Calculated properties

At the r2SCAN+rVV10 level, C₁₂H₁₁IN₂S (Cc) shows a bulk elastic modulus of 12 GPa.
At the r2SCAN meta-GGA level, YAu3Al3 (P21/m) shows a bulk elastic modulus of 108 GPa.